amorphous InGaZnO4 of low density (4.75 g/cm³), O atom (neighbours Ga at 1.88 Å (which has 4 O), Ga at 1.95 Å (4 O), Ga at 2.02 Å (4 O); 1.68 Å from the defect) at an O vacancy (charge +2; the missing O was bonded to 1 In and 2 Ga; nearest metals Ga at 1.9 Å, Ga at 2.0 Å, In at 2.4 Å, Ga at 3.3 Å and Ga at 3.5 Å) / r2SCAN ΔSCF (remark: not checked against measurements; a learned potential made the glass; without the cell's charged background, about 0.2 eV higher per unit of positive charge) / core-level O 1s binding-energy shift (relative to its element's mean in the defect-free film) 1.09 eV